Ge(100)-(2×1), with one H on each dimer atom, after adsorbing 6.3 O per nm², removal of one surface atom as GeH(g), 1.28 nm² cell | RPBE//r2SCAN+rVV10 (remark: not checked against measurements; a rebuilt layer, which a real surface needn't reach; an upper bound) | E_removal (easiest site found, any ligands from the surface): 4.08 eV